Computed values

Formula & Symmetry & Case & Theory & Remark & Result \\
\hline
Ti$_{3}$Fe & Pm$\bar{3}$n, #223 & - & DFT-PBEsol & - & D(E) averaged from about 0.4 eV below to about 0.4 eV above E$_{F}$ 1.615 states/eV per atom \\
Mo3SnS7Te & P3m1 & Sc substituting for Mo (site 1 of 3), 1 in 9 & DFT-HSE06 & - & D(E) averaged from about 0.4 eV below to about 0.4 eV above E$_{F}$ 0.096 states/eV per atom \\
In$_{3}$Se$_{4}$ & R$\bar{3}$m, #166 & P$_{Se}$ defect (3-fold site), 1/16 substitution & SG4 & - & D(E) averaged from about 0.4 eV below to about 0.4 eV above E$_{F}$ 0.142 states/eV per atom \\
Ag$_{3}$Al$_{5}$ & P3m1, #156 & - & DFT-HSE06 & doubtful: the k-mesh, or the interpolation on it, may be too coarse & D(E) averaged from about 0.4 eV below to about 0.4 eV above E$_{F}$ 0.293 states/eV per atom \\
MgAu$_{2}$Sn & P4/mmm, #123 & Li$_{Au}$ defect, 1/16 substitution & SCAN & - & D(E) averaged from about 0.4 eV below to about 0.4 eV above E$_{F}$ 0.325 states/eV per atom \\
Zr$_{2}$TaS$_{6}$ & - & nanosheet & mBEEF & doubtful & D(E) averaged from about 0.4 eV below to about 0.4 eV above E$_{F}$ 0.395 states/eV per atom \\
NpPd$_{5}$Al$_{2}$ & Fmmm, #69 & - & DFT-r2SCAN & doubtful: the cell isn't fully relaxed & D(E) averaged from about 0.4 eV below to about 0.4 eV above E$_{F}$ 0.451 states/eV per atom; largest atomic spin magnetic moment 3.703 Bohr magnetons \\
Sc$_{4}$Pt$_{2}$Zn & R$\bar{3}$m, #166 & Ti$_{Sc}$ defect (11-fold site), 1/16 substitution & DFT-PBEsol & - & D(E) averaged from about 0.4 eV below to about 0.4 eV above E$_{F}$ 0.799 states/eV per atom \\
InP & P63/mmc & - & MS1 & - & D(E) averaged from about 0.4 eV below to about 0.4 eV above E$_{F}$ 0.310 states/eV per atom \\
cubic Laves phase PuIr$_{2}$ & - & Ca$_{Pu}$ defect, 1/8 substitution & DFT-PBEsol & - & D(E) averaged from about 0.4 eV below to about 0.4 eV above E$_{F}$ 1.974 states/eV per atom; DOS spin polarization near E$_{F}$ 70.86 %; net spin magnetization integrated over the cell 32.85 Bohr magnetons; largest atomic spin magnetic moment 4.727 Bohr magnetons \\
NiAg$_{8}$ & I4/mmm, #139 & O$_{i}$ (q = 0) defect, cell size N$_{atoms}$ = 27 & DFT (LDA) & - & D(E) averaged from about 0.4 eV below to about 0.4 eV above E$_{F}$ 0.445 states/eV per atom; net spin magnetization integrated over the cell 0.000 Bohr magnetons; largest atomic spin magnetic moment 0.000 Bohr magnetons \\
NiAuAgIn$_{2}$ & P3m1, #156 & Ag$_{In}$ (q = 0) defect (next to 3 Ag, 3 Au, 3 In and 2 Ni), cell size N$_{atoms}$ = 30 & HSE12 & - & D(E) averaged from about 0.4 eV below to about 0.4 eV above E$_{F}$ 0.346 states/eV per atom \\
SrNiSiN & P4/nmm, #129 & - & GAM & - & D(E) averaged from about 0.4 eV below to about 0.4 eV above E$_{F}$ 0.361 states/eV per atom \\
RuCuZn$_{2}$ & C2/m, #12 & O$_{i}$ (q = 0) defect, cell size N$_{atoms}$ = 36 & BEEF-vdW & - & D(E) averaged from about 0.4 eV below to about 0.4 eV above E$_{F}$ 0.562 states/eV per atom \\
Ti$_2$Rh intermetallic & I4/mmm & K substituting for Ti, 1 out of 18 & DFT-HSE06 & - & D(E) averaged from about 0.4 eV below to about 0.4 eV above E$_{F}$ 0.494 states/eV per atom \\
Sc$_{3}$ZrGe$_{2}$C$_{2}$ & P3m1, #156 & Mg$_{Sc}$ defect (site 1 of 3), 1/12 substitution & DFT-HSE06 & - & D(E) averaged from about 0.4 eV below to about 0.4 eV above E$_{F}$ 0.232 states/eV per atom \\